First-principles data

HSE06+D3 predicts that trigonal Hg3S2 [No. 154] has a calculated bandgap of 1.75 eV.
r²SCAN predicts that trigonal Ba3C2N4Te [No. 164] has a calculated lowest direct bandgap of 1.84 eV.
r²SCAN gives cubic AgCaCdMg [No. 216] an E_f of -0.24 eV/atom.
r²SCAN+rVV10 gives triclinic KO4S [No. 2] a shear modulus μ of 13 GPa and an E of 34 GPa.
HSE06 gives hexagonal As2In2Sr [No. 194] a calculated lowest direct bandgap of 0.27 eV.
GGA-PBE predicts that rhombohedral Pd4SbSnTm2 [No. 166] (remark: 4f moments left out) has a net spin moment of 0.00 μB per atom.
r²SCAN predicts that cubic NiO6Ra2Te [No. 225] has a net spin moment of 0.00 μB per atom.
HSE06 predicts that tetragonal KMgO4V [No. 82] has a calculated bandgap of 5.51 eV.
HSE06 predicts that orthorhombic CuPRb2 [No. 63] has an average volume per atom of 29.8 Å³/atom.
HSE06 predicts that monoclinic BiFH2O2 [No. 11] has an E_f of -1.37 eV/atom.
r²SCAN+D4 gives tetragonal F2Hg3 [No. 139] a net spin moment of 0.00 μB per atom.
GGA-PBE gives rhombohedral H5K2Y2 [No. 166] a D_calc of 2.54 g/cm³, an energy above the convex hull of competing phases of 167 meV atom⁻¹, a cohesive energy of the solid of 2.74 eV/atom and an electronic DOS g(EF) of 0.33 per eV per atom.
r²SCAN+D4 gives cubic IIrSe [No. 216] an average volume per atom of 26.8 Å³/atom.
r²SCAN gives triclinic F3Mo7Rb3S14 [No. 2] an average volume per atom of 21.8 Å³/atom.
r²SCAN+U+rVV10 predicts that MnH2F3(HF2) [C2] has a D_calc of 2.51 g/cm³ and an energy above the convex hull of competing phases of 51 meV atom⁻¹.
GGA-PBE gives hexagonal BaMg3Se4 [No. 194] an E_f of -1.37 eV/atom.